Task: estimate the HSE06+D3 result for WLiCsS₄ (I4̄, No. 82).
Answer: mean atomic volume 26.7 Å^3/atom

Q: What does r2SCAN give for Sc5C2O3 (C2/m)?
A: The ΔEf is -2.41 eV atom⁻¹.

Q: What does r2SCAN+rVV10 give for ScHf6N8 (Fm-3m)?
A: The mean atomic volume is 11.9 Å^3/atom.

Q: What does r2SCAN+U give for Ba3PdV4(PO4)8 (P1) (remark: the magnetic order is undecided)?
A: The net magnetic moment μ is 0.08 Bohr magnetons per atom.

Task: estimate the r2SCAN result for an interstitial helium atom in sodium metagermanate (P3₁, No. 144) (remark: in a cell of 18 atoms).
Answer: binding energy for single-He insertion -0.33 eV and relaxation volume Ω_rel of an interstitial helium atom 14.1 Å³

Task: estimate the r2SCAN result for a neutral missing zinc atom in ZnLa₂BaO₅ (I4/mcm, No. 140) (Zn-rich chemical potentials).
Answer: formation energy 5.64 eV

Task: estimate the r2SCAN result for a NiLaSb(101̄1) slab (P6₃/mmc, No. 194) (NM calculation).
Answer: E_vac − EF 3.17 eV

Task: estimate the r2SCAN result for a Ga₂ScLu₃Sr₉O₁₈(011̄1) slab (P3̄, No. 147).
Answer: surface formation energy 1.20 J/m²

Q: What does r2SCAN+rVV10 give for KC₄ (Pmma, No. 51)?
A: The ΔEf is 0.03 eV atom⁻¹.

Q: What does HSE06+D3 give for TlIn₂GaO₈H₄ (P2₁, No. 4)?
A: The net magnetic moment μ is 0.00 Bohr magnetons per atom.

Q: What does r2SCAN give for Sc₂YO₄ (Cmcm, No. 63)?
A: The ΔEf is -3.65 eV atom⁻¹.

Task: estimate the r2SCAN result for a Sn₃In₄O₁₂(104̄) slab (P1̄, No. 2).
Answer: surface formation energy 1.04 J/m²

Q: What does r2SCAN give for the (211) surface of Zr12ZnAl3 (Im-3m)?
A: The surface formation energy is 1.93 J/m².

Q: What does r2SCAN give for zinc orthoperiodate (R3, No. 146)?
A: The theoretical density is 6.33 g/cm^3, the formation energy ΔEcp relative to the most competing phases is 24 meV per atom and the atomization energy per atom is 3.29 eV atom⁻¹.

Task: estimate the r2SCAN+rVV10 result for Rb2Mg17Te18 (Cmm2).
Answer: ΔEf -1.01 eV atom⁻¹

Task: estimate the HSE06+D3 result for Cs₃AsSe₄ (Pnma, No. 62).
Answer: ΔEf -1.01 eV atom⁻¹

Task: estimate the r2SCAN+rVV10 result for HgSb2 (P-3m1).
Answer: mean atomic volume 28.6 Å^3/atom

Q: What does r2SCAN+rVV10 give for the (001) surface of Sr4LaAsSe4 (I4/mmm)?
A: The surface formation energy is 0.52 J/m².

Q: What does r2SCAN give for V₁₈LuTe₂₃Se₁₀S₃ (Pm, No. 6)?
A: The mean atomic volume is 24.8 Å^3/atom.

Q: What does r2SCAN give for FeCo3Pt2 (Cmmm)?
A: The net magnetic moment μ is 1.62 Bohr magnetons per atom.

Task: estimate the r2SCAN result for the (10-10) surface of Ta6MoN7 (P-62m).
Answer: surface formation energy 2.99 J/m²

Task: estimate the r2SCAN+rVV10 result for Hg₄MgSeS₄ (I4̄, No. 82).
Answer: elastic shear modulus 14 GPa and Young's modulus (Y) 39 GPa

Q: What does r2SCAN+U give for Mn₃Ra₂Rb₂TeO₁₂ (P3̄m1, No. 164)?
A: The flatness of the equilibrium crystal habit is 1.

Q: What does r2SCAN give for Pd₄LaBaRa₂ (P2₁/m, No. 11)?
A: The elastic shear modulus is 14 GPa and the Young's modulus (Y) is 36 GPa.

Measurements on CoAs (orthorhombic, Pnma) find a density of 8.22 g/cm³ (298 K).
Task: estimate the r2SCAN result for CoAs (P63/mmc).
Answer: theoretical density 8.21 g/cm^3, formation energy ΔEcp relative to the most competing phases 43 meV per atom, atomization energy per atom 3.96 eV atom⁻¹ and Fermi-level density of states 0.49 per eV per atom

Task: estimate the RPA, on RPBE's structures result for an Al₂PdRu(001) slab (Pmma, No. 51) (sites: 2).
Answer: RPA adsorption energy of H -0.28 eV, RPA adsorption energy of CO -0.77 eV and E_ads(H) − E_ads(CO) (RPA) 0.50 eV

Q: What does the study of a defect (r2SCAN, against HSE06's band edges, with one trapped carrier's self-interaction removed) give for an interstitial hydrogen atom in Ba₃KSb₂BO₃ (P6̄m2, No. 187)?
A: The defect formation energy (DFE) with EF at the center of the band gap, under defect-favoring growth conditions is 1.34 eV.

Q: What does r2SCAN give for Ru₂RbO₆ (P6₃/mcm, No. 193)?
A: The theoretical density is 4.40 g/cm^3, the formation energy ΔEcp relative to the most competing phases is 30 meV per atom, the atomization energy per atom is 4.57 eV atom⁻¹ and the Fermi-level density of states is 0.18 per eV per atom.

Q: What does r2SCAN+rVV10 give for Al₇Zn₂Na₂P₉ (R3m, No. 160)?
A: The net magnetic moment μ is 0.00 Bohr magnetons per atom.

Task: estimate the r2SCAN result for Zr₄SiCN₄ (R3m, No. 160).
Answer: theoretical density 6.49 g/cm^3, formation energy ΔEcp relative to the most competing phases 48 meV per atom, atomization energy per atom 7.00 eV atom⁻¹ and Fermi-level density of states 0.10 per eV per atom

Q: What does HSE06 give for hexagonal GaInO₃ (P6₃/mmc, No. 194)?
A: The net magnetic moment μ is 0.00 Bohr magnetons per atom.

In experiments on Ru2B3 (P63/mmc), the density is 8.32 g/cm³ (hexagonal, theoretical density).
Q: What does r2SCAN give for Ru₂B₃ (P6₃/mmc, No. 194)?
A: The theoretical density is 8.33 g/cm^3, the formation energy ΔEcp relative to the most competing phases is -28 meV per atom, the atomization energy per atom is 6.59 eV atom⁻¹ and the Fermi-level density of states is 0.19 per eV per atom.